According to r2SCAN, Si-site Sn in beta-Si3N4 (total magnetization (μB): 0 for q = 0, 1 for q = -1) (remark: one charge is never the lowest (negative U)) has a configuration coordinate displacement ΔQ for the 0/-1 transition of 4.97 amu^½ Å and a largest atom displacement on changing charge state, 0/-1 of 0.38 Å.
At the r2SCAN level, interstitial W in GaN (net magnetization 1 μB (q = +3), 2 μB (q = +2), metastable geometry for q = +3) shows a configuration coordinate displacement ΔQ for the +3/+2 transition of 2.11 amu^½ Å and a largest atom displacement on changing charge state, +3/+2 of 0.12 Å.
According to HSE06, interstitial oxygen near the interface between amorphous Al2O3 and the underlying amorphous InGaZnO4 (0.8 Å into the amorphous InGaZnO4 from interface 1, bonded to 1 O at charge +2, bonded to 1 Al + 1 Ga + 1 Zn at charge -2) (remark: one site in one model; this method missed its lab check; includes rebonding) has a configuration coordinate displacement ΔQ for the +2/+1 transition of 9.1 amu^½ Å.
According to DD-r2SCAN, Hf-site Tc in monoclinic HfO2 [P21/c, No. 14] (total magnetization (μB): 1 for q = -2, 0 for q = -3) (remark: one charge is never the lowest (negative U)) has a configuration coordinate displacement ΔQ for the -2/-3 transition of 6.95 amu^½ Å and a largest atom displacement on changing charge state, -2/-3 of 0.81 Å.
According to HSE06, S on Si's site next to interstitial Cl in diamond cubic Si [Fd-3m] (net spin 0 μB at charge +1 and 1 μB at charge 0) (remark: it has rearranged away from the named sites) has a configuration coordinate displacement ΔQ for the +1/0 transition of 6.85 amu^½ Å and a largest atom displacement on changing charge state, +1/0 of 0.77 Å.
According to HSE06, Zn-site Mn in ZnO (total magnetization (μB): 3 for q = +2, 4 for q = +1) has a configuration coordinate displacement ΔQ for the +2/+1 transition of 1.86 amu^½ Å and a largest atom displacement on changing charge state, +2/+1 of 0.18 Å.
According to r2SCAN, Si-site Nb in quartz (SiO2) [P3221, No. 154] (total magnetization (μB): 2 for q = -1, 1 for q = -2) has a configuration coordinate displacement ΔQ for the -1/-2 transition of 10.54 amu^½ Å and a largest atom displacement on changing charge state, -1/-2 of 1.41 Å.
At the DD-r2SCAN level, Si-site Be adjacent to interstitial H in 4H-SiC [P63mc, No. 186] (at the k site of the Si sublattice, magnetization 1 μB (charge state 0) and 0 μB (charge state -1), metastable geometry in charge state -1) shows a configuration coordinate displacement ΔQ for the 0/-1 transition of 0.88 amu^½ Å and a largest atom displacement on changing charge state, 0/-1 of 0.17 Å.
According to DD-r2SCAN, a Ga vacancy in CuAu-I ordered InGaAs2 [P-4m2, No. 115] (total magnetization (μB): 1 for q = -2, 0 for q = -3) has a configuration coordinate displacement ΔQ for the -2/-3 transition of 3.91 amu^½ Å and a largest atom displacement on changing charge state, -2/-3 of 0.27 Å.
At the HSE06 level, interstitial H near the interface between nitrided SiO2 and the polar faces of 4H-SiC (4.9 Å into the 4H-SiC from interface 1, the Si face, (0001), of 4H-SiC against nitrided SiO2, bonded to 1 C + 1 Si at charge +1, bonded to 2 Si at charge -1) (remark: one site in one model; its depth differs with its charge; this method missed its lab check; includes rebonding) shows a configuration coordinate displacement ΔQ for the +1/-1 transition of 4.3 amu^½ Å.
According to HSE06, Zr-site Rh in baddeleyite (ZrO2) (total magnetization (μB): 1 for q = -2, 0 for q = -3) (remark: one charge is never the lowest (negative U)) has a configuration coordinate displacement ΔQ for the -2/-3 transition of 2.39 amu^½ Å and a largest atom displacement on changing charge state, -2/-3 of 0.19 Å.